hydroxylated rutile SnO2(110) carrying 4.7 terminal OH per nm² and 4.7 bridging OH per nm², reaction O-H* + MoO2Cl2 → O-MoO2Cl* + HCl at a full inhibitor layer of (dimethylamino)trimethylsilane (bound by SiMe3(NMe2) + H* → SiC3H9* + C2H7N; 2.3 per nm²), less one molecule per cell,, 1.29 nm² cell / HSE06-D3(BJ)//r²SCAN+rVV10 (remark: not checked against measurements; sensitive to the slab's thickness) / apparent activation energy relative to the separated reactants -0.40 eV / activation energy from the adsorbed state 0.73 eV / E_TS(inhibited) − E_TS(uninhibited), each at its best site 0.02 eV / energy change of reaction from isolated reactants to adsorbed products -0.74 eV / net reaction energy with reactants and products at infinite separation -0.41 eV
wurtzite-phase ZnO(0001) hydroxylated to a coverage of 5.6 bridge-bonded OH per nm², reaction O-H* + Ru(EtCp)2 → O-Ru(EtCp)* + EtCpH (Ru(EtCp)2 = bis(ethylcyclopentadienyl)ruthenium) at a full inhibitor layer of aniline (bound by aniline + OH* → C6H6N* + H2O; 4.9 per nm²), 1.44 nm² cell / optB88-vdW//r²SCAN+rVV10 (remark: not checked against measurements; from a constrained structure, not a true saddle; the polar slab has an unscreened field) / apparent activation energy relative to the separated reactants 8.83 eV / activation energy from the adsorbed state 9.81 eV / E_TS(inhibited) − E_TS(uninhibited), each at its best site 8.23 eV
bare Ru(0001), reaction Cu(dmap)2 → Cu(dmap)* + dmap* (Cu(dmap)2 = bis(1-dimethylamino-2-propoxo)copper), 1.57 nm² cell / r²SCAN+rVV10 (remark: this method missed its lab check on barriers; a higher saddle may lie on the way) / apparent activation energy relative to the separated reactants -3.28 eV
pristine W(110), reaction Hf(NMe2)4 → Hf(NMe2)3* + NMe2* (Hf(NMe2)4 = tetrakis(dimethylamido)hafnium) at a full inhibitor layer of 1-hexene (bound by BuCHCH2 → C6H11* + ½ H2; 3.4 per nm²), 1.48 nm² cell / rev-vdW-DF2//r²SCAN+rVV10 (remark: not checked against measurements; from a constrained structure, not a true saddle) / apparent activation energy relative to the separated reactants 3.13 eV / activation energy from the adsorbed state 3.91 eV / E_TS(inhibited) − E_TS(uninhibited), each at its best site 6.13 eV
amorphous InGaZnO4 with 6.9 OH per nm², reaction O-H* + MoF6 → O-MoF5* + HF (with that O pulled off the surface in the product's settled form), 1.16 nm² cell / r²SCAN+rVV10 (remark: this method missed its lab check on barriers; one patch of a glass that a learned potential made; other bonds change too; the slab has a lower form) / apparent activation energy relative to the separated reactants -1.04 eV
pristine Cu(100), reaction Ru(tmm)(CO)3 → Ru(tmm)(CO)2* + CO* (Ru(tmm)(CO)3 = tricarbonyl(trimethylenemethane)ruthenium) at a full inhibitor layer of (dimethylamino)trimethylsilane (bound by SiMe3(NMe2) → SiC5H14N* + ½ H2; 2.0 per nm²), less one molecule per cell,, 1.01 nm² cell / rev-vdW-DF2//r²SCAN+rVV10 (remark: not checked against measurements) / apparent activation energy relative to the separated reactants -0.53 eV / activation energy from the adsorbed state 0.27 eV / E_TS(inhibited) − E_TS(uninhibited), each at its best site -0.03 eV / energy change of reaction from isolated reactants to adsorbed products -1.28 eV
amorphous SiO2 with 4.1 OH/nm², reaction O-H* + SiH2I2 → O-SiHI2* + H2 at a full inhibitor layer of (dimethylamino)trimethylsilane (bound by SiMe3(NMe2) + H* → SiC3H9* + C2H7N; 2.8 per nm²), less one molecule per cell,, 1.45 nm² cell / ωB97M-V//r²SCAN+rVV10 (remark: not checked against measurements; a higher saddle may lie on the way; an unconfirmed saddle; one patch of a glass that a learned potential made; the slab has a lower form) / apparent activation energy relative to the separated reactants 1.27 eV / activation energy from the adsorbed state 1.87 eV / E_TS(inhibited) − E_TS(uninhibited), each at its best site 0.44 eV
pristine (100) surface of TiN, reaction Ru(acac)2(CO)2 → C12H13O6Ru* + H* (by C-H scission, with the H going to the surface's N; Ru(acac)2(CO)2 = bis(acetylacetonato)dicarbonylruthenium) at a full inhibitor layer of aniline (bound by aniline → C6H6N* + ½ H2; 4.5 per nm²), 1.78 nm² cell / rev-vdW-DF2//r²SCAN+rVV10 (remark: not checked against measurements; from a constrained structure, not a true saddle) / apparent activation energy relative to the separated reactants 3.88 eV / activation energy from the adsorbed state 4.41 eV / E_TS(inhibited) − E_TS(uninhibited), each at its best site 5.42 eV
model native oxide of W: a-WO3, 4.1 OH nm⁻², reaction O-[C5H13O2Si]* + MoO2Cl2 → O-MoO2Cl* + [C5H13O2Si]Cl at a full inhibitor layer of trimethoxy(propyl)silane (bound by Si(nPr)(OMe)3 + H* → SiC5H13O2* + CH4O; 2.0 per nm²), 1.46 nm² cell / HSE06-D3(BJ)//r²SCAN+rVV10 (remark: not checked against measurements; an unconfirmed saddle; one patch of a glass that a learned potential made) / apparent activation energy relative to the separated reactants 1.03 eV / activation energy from the adsorbed state 1.77 eV
non-crystalline RuO2 skin on Ru(0001) carrying 3.8 OH groups per nm² (native oxide of ruthenium, modelled), reaction Ru(chd)(CO)3 → C9H7O3Ru* + H* (by C-H scission; Ru(chd)(CO)3 = tricarbonyl(1,3-cyclohexadiene)ruthenium), 1.57 nm² cell / optB88-vdW//r²SCAN+rVV10 (remark: r2SCAN+rVV10 missed its lab check on barriers; its electronic state is in doubt; one patch of a glass that a learned potential made) / apparent activation energy relative to the separated reactants 0.04 eV
amorphous HfO2 with 6.7 OH/nm², reaction Hf(NEtMe)4 → HfC12H32N4(H)* (in which the surface's O-H bond parts, with what it took from the surface in brackets; Hf(NEtMe)4 = tetrakis(ethylmethylamido)hafnium) at a full inhibitor layer of ethanol (bound by EtOH + OH* → C2H5O* + H2O; 5.9 per nm²), less one molecule per cell,, 1.19 nm² cell / optB88-vdW//r²SCAN+rVV10 (remark: not checked against measurements; an unconfirmed saddle; one patch of a glass that a learned potential made) / apparent activation energy relative to the separated reactants -0.62 eV / E_TS(inhibited) − E_TS(uninhibited), each at its best site 1.11 eV
a-Si2N2O with mixed termination (1.7 NH2 + 3.4 OH + 3.4 NH per nm²), reaction O-H* + Hf(NMe2)4 → O-Hf(NMe2)3* + HNMe2 (Hf(NMe2)4 = tetrakis(dimethylamido)hafnium) at a full inhibitor layer of (dimethylamino)trimethylsilane (bound by SiMe3(NMe2) + H* → SiC3H9* + C2H7N; 2.5 per nm²), 1.18 nm² cell / r²SCAN+rVV10 (remark: not checked against measurements; from a constrained structure, not a true saddle; its edge-sharing tetrahedra may be unusually reactive; one patch of a glass that a learned potential made; the slab has a lower form) / apparent activation energy relative to the separated reactants 3.22 eV / activation energy from the adsorbed state 3.91 eV / E_TS(inhibited) − E_TS(uninhibited), each at its best site 4.72 eV
w-CoO(0001) with a bridging OH density of 5.7 × 10¹⁴ cm⁻² (Co native oxide model), reaction [C2H5O]* + Hf(NMe2)4 → NMe2* + [C2H5O]Hf(NMe2)3 (Hf(NMe2)4 = tetrakis(dimethylamido)hafnium) at a full inhibitor layer of ethanol (bound by EtOH + OH* → C2H5O* + H2O; 5.7 per nm²), less one molecule per cell,, 1.40 nm² cell / rev-vdW-DF2//r²SCAN+rVV10 (remark: not checked against measurements; from a constrained structure, not a true saddle; this method nearly closes the oxide's gap) / apparent activation energy relative to the separated reactants 0.70 eV / activation energy from the adsorbed state 1.25 eV
a-Si3N4 with an areal density of 4.3 per nm² for NH2 and 4.3 per nm² for NH, reaction [C6H5O]* + HfCl4 → Cl* + [C6H5O]HfCl3 at a full inhibitor layer of phenol (bound by phenol → C6H5O* + H*; 1.7 per nm²), 1.16 nm² cell / ωB97M-V//r²SCAN+rVV10 (remark: not checked against measurements; its edge-sharing tetrahedra may be unusually reactive; one patch of a glass that a learned potential made; the slab has a lower form) / apparent activation energy relative to the separated reactants -0.02 eV / activation energy from the adsorbed state 2.08 eV / energy change of reaction from isolated reactants to adsorbed products -0.76 eV / net reaction energy with reactants and products at infinite separation 0.51 eV
pristine Co(0001), reaction [C3H9O3Si]* + HfCl4 → Cl* + [C3H9O3Si]HfCl3* at a full inhibitor layer of trimethoxy(propyl)silane (bound by Si(nPr)(OMe)3 → SiC6H15O3* + ½ H2; 1.4 per nm²), less one molecule per cell,, 1.47 nm² cell / r²SCAN+rVV10 (remark: not checked against measurements; a higher saddle may lie on the way; from a constrained structure, not a true saddle) / apparent activation energy relative to the separated reactants -2.36 eV
bare Ta(110), reaction HfCl4 → HfCl3* + Cl* at a full inhibitor layer of aniline (bound by aniline → C6H6N* + ½ H2; 2.4 per nm²), 1.23 nm² cell / optB88-vdW//r²SCAN+rVV10 (remark: not checked against measurements; an unconfirmed saddle) / apparent activation energy relative to the separated reactants -0.25 eV / activation energy from the adsorbed state 0.66 eV / E_TS(inhibited) − E_TS(uninhibited), each at its best site 2.50 eV
amorphous MoO3 with 4.1 OH per nm² (a model of molybdenum's native oxide), carrying the product of O-H* + Ru(EtCp)2 → O-Ru(EtCp)* + EtCpH, reaction Ru(EtCp)* + H2 → RuH* + EtCpH, 1.46 nm² cell / r²SCAN+rVV10 (remark: not checked against measurements; from a constrained structure, not a true saddle; one patch of a glass that a learned potential made) / apparent activation energy relative to the separated reactants -0.03 eV
pristine Pt(111), reaction [C5H4N]* + MoO2Cl2 → Cl* + [C5H4N]MoO2Cl* at a full inhibitor layer of pyridine (bound by pyridine → C5H4N* + ½ H2; 4.2 per nm²), 1.67 nm² cell / r²SCAN+rVV10 (remark: not checked against measurements; an unconfirmed saddle) / apparent activation energy relative to the separated reactants 0.71 eV
H-capped silicon (100)-(2×1) surface, one H on each atom of the dimers, reaction MoOCl4 → MoOCl3* + Cl* (opening one of the surface's Si-Si bonds), 1.18 nm² cell / optB88-vdW//r²SCAN+rVV10 (remark: r2SCAN+rVV10 missed its lab check on barriers; a higher saddle may lie on the way; a spin crossing wasn't calculated; an unconfirmed saddle; its electronic state is in doubt; the path was followed in a higher electronic state) / apparent activation energy relative to the separated reactants 0.22 eV
bare cubic TaN(100), distorted, reaction Ru(dmbd)(CO)3 → RuC9H10O3* (in which its C bonds to the surface's N; Ru(dmbd)(CO)3 = tricarbonyl(2,3-dimethylbutadiene)ruthenium), 1.54 nm² cell / RPBE//r²SCAN+rVV10 (remark: r2SCAN+rVV10 missed its lab check on barriers; a structure isn't fully relaxed; its electronic state is in doubt; the ideal slab's distortion is peculiar to this cell) / apparent activation energy relative to the separated reactants 0.56 eV
clean CoSi2(111) surface with Si-Co-Si trilayer termination, reaction Hf(NMe2)4 → Hf(NMe2)3* + NMe2* (Hf(NMe2)4 = tetrakis(dimethylamido)hafnium) at a full inhibitor layer of aniline (bound by aniline → C6H6N* + H*; 3.6 per nm²), 1.10 nm² cell / rev-vdW-DF2//r²SCAN+rVV10 (remark: not checked against measurements; a surface atom is drawn up, over an unknown barrier; from a constrained structure, not a true saddle) / apparent activation energy relative to the separated reactants 3.14 eV / activation energy from the adsorbed state 3.79 eV / E_TS(inhibited) − E_TS(uninhibited), each at its best site 5.74 eV